rev-vdW-DF2 gives the band of the torsion of OH bonded to Si (one mode per cell) at the reacting site after the step O-SiMe3* + ZrCl4 → O-ZrCl3* + SiMe3Cl (earlier: SiMe3(NMe2) binds at O-H and loses NMe2 as HNMe2) on hydroxylated (101) face of α-cristobalite SiO₂ with 4.9 OH nm⁻² present as single silanols (simulation cell of 1.6 nm²) (remark: such values missed their lab check in r2SCAN+rVV10; the product may have lower forms) a harmonic frequency ω of 507 cm⁻¹.